r2SCAN+rVV10 + harmonic transition-state theory on rescaled r2SCAN geometries and vibrations run on titanium [P6_3/mmc, #194], Cl_i diffusion, in the fastest direction, within the (001) plane (remark: not checked against measurements) finished: base-10 logarithm of the diffusivity D (m²/s) at 100 °C = -23.3, base-10 logarithm of the diffusivity D (m²/s) at 400 °C = -15.8, base-10 logarithm of the diffusivity D (m²/s) at 800 °C = -12.3, apparent activation energy of the diffusion coefficient at 400 °C = 1.25 eV, common logarithm of the diffusion frequency factor D₀ in m²/s at 400 °C = -6.4
RPBE + harmonic transition-state theory on rescaled r2SCAN geometries and vibrations run on titanium disilicide [Cmcm, #63], B_i diffusion, on the way B takes a site of Si and pushes that atom out, in the fastest direction, along [001] (remark: not checked against measurements; one hop wasn't confirmed by a DFT saddle, so a barrier may be higher; most of the impurity would be trapped at vacancies, so a measured diffusivity would be lower; reaching this path from the most stable site may cost more) finished: base-10 logarithm of the diffusivity D (m²/s) at 100 °C = -22.9, base-10 logarithm of the diffusivity D (m²/s) at 400 °C = -15.4, base-10 logarithm of the diffusivity D (m²/s) at 800 °C = -11.8, apparent activation energy of the diffusion coefficient at 400 °C = 1.26 eV, common logarithm of the diffusion frequency factor D₀ in m²/s at 400 °C = -6.0
RPBE + harmonic transition-state theory on rescaled r2SCAN geometries and vibrations run on titanium aluminide [P4/mmm, #123], Cl_i diffusion, in the fastest direction, along [001] (remark: not checked against measurements; run without spin, though r2SCAN would give the crystal moments; most of the impurity would be trapped at vacancies, so a measured diffusivity would be lower) finished: base-10 logarithm of the diffusivity D (m²/s) at 100 °C = -26.6, base-10 logarithm of the diffusivity D (m²/s) at 400 °C = -17.2, base-10 logarithm of the diffusivity D (m²/s) at 800 °C = -12.9, apparent activation energy of the diffusion coefficient at 400 °C = 1.55 eV, common logarithm of the diffusion frequency factor D₀ in m²/s at 400 °C = -5.6
RPBE + harmonic transition-state theory on rescaled r2SCAN geometries and vibrations run on rhodium aluminide [Pm-3m, #221], Br_i diffusion (remark: not checked against measurements; the small cell strains the interstitial, raising its energy; the small cell strains the saddle, raising its energy; most of the impurity would be trapped at vacancies, so a measured diffusivity would be lower) finished: base-10 logarithm of the diffusivity D (m²/s) at 100 °C = -15.6, base-10 logarithm of the diffusivity D (m²/s) at 400 °C = -11.9, base-10 logarithm of the diffusivity D (m²/s) at 800 °C = -10.1, apparent activation energy of the diffusion coefficient at 400 °C = 0.63 eV, common logarithm of the diffusion frequency factor D₀ in m²/s at 400 °C = -7.2
PBEsol + harmonic transition-state theory on rescaled r2SCAN geometries and vibrations run on one additional F atom incorporated in an amorphous Ir45Ta55 matrix, mean over cells, no tunneling (remark: not checked against measurements; a site's energy may be too low, if the glass itself settled; a most stable site has a host atom moved to another place, and a lower one may have been missed; the search's rougher settings may have chosen the wrong site or path; an unconverged hop may be higher; for H in metallic glasses such barriers are mostly above the measured ones; a learned potential made the glass; may be off by several orders of magnitude) finished: lg(D/(m²·s⁻¹)) at 25 °C = -46.6, lg(D/(m²·s⁻¹)) at 100 °C = -38.6, lg(D/(m²·s⁻¹)) at 400 °C = -24.4
r2SCAN + harmonic transition-state theory run on one additional B atom incorporated in an amorphous TiSi matrix, mean over cells, no tunneling (remark: not checked against measurements; the chain of hops may not join up in DFT; for H in metallic glasses such barriers are mostly above the measured ones; a learned potential made the glass; may be off by several orders of magnitude) finished: lg(D/(m²·s⁻¹)) at 25 °C = -42.8, lg(D/(m²·s⁻¹)) at 100 °C = -35.5, lg(D/(m²·s⁻¹)) at 400 °C = -22.6
r2SCAN+rVV10 + harmonic transition-state theory on rescaled r2SCAN geometries and vibrations run on tantalum [Im-3m, #229], Ar_i diffusion (remark: not checked against measurements; most of the impurity would be trapped at vacancies, so a measured diffusivity would be lower) finished: base-10 logarithm of the diffusivity D (m²/s) at 100 °C = -16.1, base-10 logarithm of the diffusivity D (m²/s) at 400 °C = -12.0, base-10 logarithm of the diffusivity D (m²/s) at 800 °C = -10.2, apparent activation energy of the diffusion coefficient at 400 °C = 0.67 eV, common logarithm of the diffusion frequency factor D₀ in m²/s at 400 °C = -7.0
RPBE + harmonic transition-state theory on rescaled r2SCAN geometries and vibrations run on rhodium silicide [Pnma, #62], C_i diffusion, in the fastest direction, along [100] (remark: not checked against measurements) finished: base-10 logarithm of the diffusivity D (m²/s) at 100 °C = -20.7, base-10 logarithm of the diffusivity D (m²/s) at 400 °C = -14.2, base-10 logarithm of the diffusivity D (m²/s) at 800 °C = -11.3, apparent activation energy of the diffusion coefficient at 400 °C = 1.06 eV, common logarithm of the diffusion frequency factor D₀ in m²/s at 400 °C = -6.3
r2SCAN + harmonic transition-state theory run on one additional O atom incorporated in an amorphous Zr41Si11N48 matrix, mean over cells, no tunneling (remark: not checked against measurements; a most stable site has a host atom moved to another place, and a lower one may have been missed; the glass itself settled at a site, which makes this unsure; leaves out a cell with no converged saddle; for H in metallic glasses such barriers are mostly above the measured ones; a learned potential made the glass; may be off by several orders of magnitude) finished: lg(D/(m²·s⁻¹)) at 25 °C = -50.7, lg(D/(m²·s⁻¹)) at 100 °C = -41.8, lg(D/(m²·s⁻¹)) at 400 °C = -26.1
r2SCAN+rVV10 + harmonic transition-state theory on rescaled r2SCAN geometries and vibrations run on ScAl [Pm-3m], B migration by the interstitial mechanism (remark: not checked against measurements; the whole cell distorts at a saddle, so it may depend much on the cell's size) finished: base-10 logarithm of the diffusivity D (m²/s) at 100 °C = -16.0, base-10 logarithm of the diffusivity D (m²/s) at 400 °C = -11.7, base-10 logarithm of the diffusivity D (m²/s) at 800 °C = -9.7, apparent activation energy of the diffusion coefficient at 400 °C = 0.71 eV, common logarithm of the diffusion frequency factor D₀ in m²/s at 400 °C = -6.4
PBEsol + harmonic transition-state theory on rescaled r2SCAN geometries and vibrations run on one additional B atom incorporated in an amorphous Ti42Si8N50 matrix, mean over cells, no tunneling (remark: not checked against measurements; a most stable site has a host atom moved to another place, and a lower one may have been missed; mostly host atoms move at a saddle, so the prefactor is poor; the glass itself settled at a site, which makes this unsure; a cell of the glass isn't fully settled; the settled glass's own saddles weren't calculated, which makes the barrier unsure; an unconverged hop may be higher; for H in metallic glasses such barriers are mostly above the measured ones; a learned potential made the glass; may be off by several orders of magnitude) finished: lg(D/(m²·s⁻¹)) at 25 °C = -56.2, lg(D/(m²·s⁻¹)) at 100 °C = -46.2, lg(D/(m²·s⁻¹)) at 400 °C = -28.6